Simulation summary

| compound | symmetry | system | theory | remark | CBM effective mass [m_0] | experimental value |
|---|---|---|---|---|---|---|
| rhombohedral GaO6Sc3 | R3 | at 12 GPa | GGA-PBE | - | 2.03 | - |
| monoclinic ordered Hf0.5Zr0.25Ti0.25S2 | P2/m | +1.12% shear strain between [010] and [001] | PBE+D3(BJ) | doubtful | 0.59 | - |
| MgCd2HgTe4 | Cm | - | GGA-PBEsol | - | 0.07 | - |
| tetragonal ordered PbHf0.5Ti0.5O3 | P4/mmm | - | GGA-PBE | doubtful | 0.76 | - |
| In5Al2P4As3 | R3m | - | r²SCAN | - | 0.07 | - |
| cubic lead titanate | - | - | GLLB-SC | doubtful | 0.87 | - |
| rutile titanium dioxide | P4_2/mnm | +0.75% biaxial strain in the (001) plane | GGA-PBE | doubtful | 0.84 | unstrained TiO2 (anatase, I41/amd): electron mass = 1 m_e (approximate) |
| tetragonal N8SiZr5 | I-4 | - | GGA-PBE | - | 1.88 | - |
| orthorhombic BiO6Sr2Ta | Pmm2 | on the lattice of Ca2BiTaO6 | r²SCAN+rVV10 | - | 2.53 | - |
| monoclinic GaIn3N6Sc2 | Cm | -2.4% biaxial strain in the (001) plane | GGA-PBEsol | - | 0.24 | - |
| MgP2S6Sn | - | atomically thin sheet, +1.6% biaxial strain in its plane | r²SCAN | - | 0.69 | - |
| cubic SrZrO3 | Pm-3m | +2% biaxial strain in the (111) plane | GGA-PBEsol | - | 0.48 | - |
| orthorhombic ordered W0.25Mo0.75SeTe | Imm2 | +2.25% biaxial strain in the (010) plane | rVV10 | - | 0.66 | - |
| Hf3S5Se | P3m1 | - | r²SCAN+D3(BJ)-ATM+SOC | - | 0.58 | - |
| orthorhombic sodium tellurite (Na2TeO3) | Pma2 | - | GGA-PBEsol | - | 0.97 | - |
| cubic Li8OS3 | Pm-3m | +2.25% biaxial strain in the (001) plane, other dimensions held | PBEsol+D3(BJ) | - | 0.51 | - |
| MgV2O6 | C2/m | at 10 GPa | WC | - | 2.16 | - |
| monoclinic InN3Sc2 | C2/m | -2.4% biaxial strain in the (001) plane | LDA | - | 0.37 | - |
| vanadium pentoxide (V2O5) | - | atomically thin sheet | GGA-PBE | - | 2.34 | - |
| rhombohedral BiGa2InO6 | R3 | +1.2% shear strain between [1-100] and [0001] | GGA-PBEsol | - | 0.56 | - |
| trigonal Cu2GaO4Sc | P-3m1 | - | PW91 | - | 0.46 | - |
| scheelite-type IKO4 | - | on the lattice of KO4Br | r²SCAN | - | 0.69 | - |
| monoclinic Hf2O8TiV | Cm | - | r²SCAN | doubtful | 2.26 | - |
| monoclinic AgBi2O4Rb | C2 | - | GGA-PBE | - | 0.75 | - |